DFT results

scalar-relativistic r2SCAN run on isolated neutral Ni–Os diatomic system, lowest electronic state found, relative to the separated-atom limit (remark: not checked against measurements) finished: interaction energy (0.8 Å apart) = 410.0 eV, interaction energy (0.9 Å apart) = 237.6 eV
r2SCAN+rVV10 run on wurtzite CoO(0001) with 5.7 bridging OH per nm² (a model of cobalt's native oxide), full inhibitor layer of acetylacetone (enol) (bound by Hacac + OH* → C5H7O2* + H2O), 1.40 nm² cell, 2.8 molecules per nm² finished: highest occupied level of the slab (relative to vacuum) = -2.84 eV, lowest unoccupied level of the slab (relative to vacuum) = -1.88 eV
HISS run on c-Si, chromium substitutional (Cr_Si), spin magnetic moments of 2 and 3 μB in charge states 0 and -1, respectively (remark: may be a broken-symmetry spin state; such barriers missed their lab check, and real ones can be far lower) finished: Marcus capture barrier (electron capture at charge 0) = 0.09 eV
ωB97M-V//ωB97X-D3(BJ) run on gas-phase dissociative electron attachment e⁻ + GaMe2(PH3) → GaMe2⁻ + PH3 (remark: not checked against measurements) finished: thermochemical threshold energy at 0 K = -0.77 eV
PBE0-D3(BJ)/SMD//B3LYP-D4 with 12 explicit outer waters run on aqueous-phase complex formation equilibrium [Ga(H2O)6]³⁺ + NCS⁻ ⇄ [Ga(NCS)(H2O)5]²⁺ + H2O, ligand, in any protonation state: thiocyanate (remark: the same calculation in ωB97M-V/SMD missed its lab check; the method's mean absolute error on like measurements is 2.2 log units) finished: log10 of the binding constant at 25 °C = -1.8
rev-vdW-DF2 run on W_Se adjacent to V_Se in the same Se plane, free-standing 2H-WSe2 single layer (remark: such values missed their lab check) finished: transition level above valence band (0/-1) = 1.38 eV, transition level below conduction band (0/-1) = 0.21 eV, transition level relative to the vacuum level (0/-1) = -3.93 eV
r2SCAN+rVV10//rev-vdW-DF2 run on the reaction WO(OH)* + H* → WO* + H2O* on W(110) (remark: the same calculation in rev-vdW-DF2 missed its lab check; the saddle is only one stage's, and another may be higher; DFT didn't follow the whole path) finished: activation barrier from the separately adsorbed reactants = 2.66 eV
r2SCAN+rVV10 run on Ga2O3 (amorphous), one H2 molecule, at the migration bottleneck of one glass model, inside a ring with 4 Ga and 4 O members, centred 1.98 Å from the nearest atom before gas insertion, tightest contact 1.89 Å from guest H to host O (remark: not checked against measurements; a learned potential made the glass; for the intact gas, which may also react with the glass) finished: barrier to permeation (highest point of the easiest path through the glass, relative to the free gas) = 1.48 eV, zero-point correction to the barrier to permeation = 0.20 eV
LAK ΔSCF on r2SCAN geometries run on a-InZnO (In:Zn = 1:3), Zn atom (neighbours O at 1.92, 1.94 and 1.94 Å; H at 1.64 Å; nearest metal Zn at 2.68 Å; 1.64 Å from the defect) at an O vacancy holding one H (charge -1; as H on metal; the missing O was bonded to 1 In and 3 Zn; nearest metals Zn at 1.5 Å, Zn at 1.8 Å, In at 2.0 Å, Zn at 2.5 Å and Zn at 3.1 Å) (remark: not checked against measurements; a learned potential made the glass; it may ionize in a larger cell; metals trap two of the electrons, and in HSE06 such forms are almost never as stable as charge +1; without the cell's charged background, about 0.2 eV higher per unit of positive charge) finished: core-level Zn 2p binding-energy shift (relative to its element's mean in the defect-free film) = -0.10 eV
DFT-HSE06 run on oxygen vacancy near the a-SiO2/a-InGaZnO4 interface (model 2), 1.2 Å from interface 1 in a-InGaZnO4, coordinated by 1 In and 2 Zn (remark: one site in one model; the defect moves or rebonds away from this site) finished: net spin moment (charge state +2) = 0.00 μB, shortest distance across the vacancy, Zn-In (charge state +2) = 3.10 Å
DFT-r2SCAN run on HfO2 in P2_1/c, baddeleyite-type, a < b < c setting, β = 100°, [001] compression with zero transverse and shear stresses finished: transverse strain (perpendicular to the load and to [010], at 12% compressive strain) = 1.3 %, transverse strain (perpendicular to the load and to [010], at 14% compressive strain) = 1.6 %, transverse strain (perpendicular to the load and to [010], at 16% compressive strain) = 2.2 %, transverse strain (perpendicular to the load and to [010], at 16.5% compressive strain) = 2.4 %, transverse strain (perpendicular to the load and to [010], at 17% compressive strain) = 2.6 %, transverse strain (perpendicular to the load and to [010], at 18% compressive strain) = 2.8 %
PBEsol ΔSCF on r2SCAN+rVV10 geometries run on hydroxylated (0001) surface of α-Al2O3 with a bridging OH density of 15.3 nm⁻², Br atom (in Br3Hf; bonded to Hf; accepting an H bond from O; Br-Hf 2.56 Å; one of 2 alike) of the adsorbed product of the step O-H* + HfBr4 → O-HfBr3* + HBr, adsorbed at an areal density of 0.73/nm² (remark: not checked against measurements; the product may have lower forms) finished: core-level Br 3d5/2 binding-energy shift (relative to Br bonded to Hf in gaseous HfBr4) = -3.08 eV